DFT results

1. vacancy-compensated Ca-doped Pca2₁ Hf0.5Zr0.5O2, Ca on 3.12% of cation sites and vacancies on 1.56% of O sites, fully relaxed, one Zr16Hf15CaO63 special quasirandom structure (SQS), single-domain, x_1 along the long axis and x_3 along P, with P referenced to fluorite: r2SCAN+rVV10 (remark: not checked against measurements) elastic stiffness constant C11 378 GPa, elastic stiffness constant C22 388 GPa, elastic stiffness constant C33 384 GPa, elastic stiffness constant C23 128 GPa, elastic stiffness constant C13 118 GPa, elastic stiffness constant C12 150 GPa
2. Mo(110) (clean surface), reaction MoOCl4 → MoOCl3* + Cl* at a full inhibitor layer of acetic acid (bound by AcOH → C2H3O* + O* + ½ H2; 3.9 per nm²), less one molecule per cell,, 1.54 nm² supercell, gas pressure 10 Pa: transition-state theory on optB88-vdW//r2SCAN+rVV10 (remark: not checked against measurements; from a constrained structure, not a true saddle; with estimated vibrations) log10 of the rate constant from the adsorbed state in s⁻¹ at 400 °C 12.3
3. vacancy-compensated Sb-doped Pca2₁ ZrO2, Sb on 12.5% of cation sites and vacancies on 3.12% of O sites, no applied stress, one SQS realization with cell contents Zr28Sb4O62: r2SCAN+rVV10 (remark: not checked against measurements) calculated band gap (counting any defect levels) 2.57 eV
4. the reaction Hf(NH3)Cl2* → HfCl2* + NH3* on Hf/N-terminated HfN(100): RPBE//rev-vdW-DF2 (remark: the program warned about an electronic state) energy barrier for the surface reaction from the adsorbed initial state 0.88 eV
5. reaction cyclo[CH(SiCl3)CHCHCHCH]* → cyclo[CH(SiCl2)CHCHCHCH]* + Cl* on Si-terminated hexagonal MoSi2(10-11): rev-vdW-DF2 (remark: not checked against measurements) energy change of the surface reaction, each species adsorbed on its own -1.04 eV
6. Si-terminated fluorite NiSi2(111) roughened by a half-monolayer strip of its own atoms between two straight steps, cut with its top layer 0.78 Å above the next (Ni) layer, steps about 13.2 Å apart, 100 Å² surface cell: r2SCAN (remark: not checked against measurements) k∥-conserving fraction of electron reflection 0.69, fraction of electrons undergoing interband reflection 0.24
7. an isolated pair of neutral Sc and Te atoms, lowest electronic state found, head-on collision, by centre-of-mass energy: scalar-relativistic r2SCAN (remark: not checked against measurements) closest-approach distance at 1 eV 1.927 angstrom, closest-approach distance at 3 eV 1.856 angstrom, closest-approach distance at 10 eV 1.690 angstrom, closest-approach distance at 30 eV 1.449 angstrom, closest-approach distance at 100 eV 1.144 angstrom, closest-approach distance at 300 eV 0.863 angstrom
8. α-cristobalite SiO2(101) surface with a single-silanol density of 4.9 nm⁻², reaction O-H* + Si(nPr)(OMe)3 → O-Si(OMe)3* + C3H8 (first ligand exchange), periodic surface cell, 1.63 nm²: transition-state theory on r2SCAN+rVV10 (remark: this method missed its lab check on barriers; a higher saddle may lie on the way) lg(k/s⁻¹), adsorbed state → TS, at 100 °C -13.9, lg(k/s⁻¹), adsorbed state → TS, at 200 °C -8.4, lg(k/s⁻¹), adsorbed state → TS, at 300 °C -4.8, lg(k/s⁻¹), adsorbed state → TS, at 400 °C -2.3